DFT results

At the LDA level, HfZrTiNi4AsP3 (Pm) (remark: doubtful: it includes the strain energy of another functional's geometry) shows an E_mix (ref. HfZrTiNi4As4 and HfZrTiNi4P4, both Pm) of -15.94 meV atom⁻¹.